Q: What does PET-OMat-S (machine-learned potential) give for LaAu3GaAl (P2/m) (remark: without LO-TO splitting)?
A: The top zone-centre optical mode is 291 1/cm.